BaSrZrMnO<sub>6</sub> [F-43m], 120° spin-spiral state
functional: HSE06
theoretical band gap: 3.6 eV

FeCo<sub>5</sub>Au<sub>2</sub>N<sub>2</sub> [I4/mmm]
functional: r2SCAN
theoretical band gap: 0.0 eV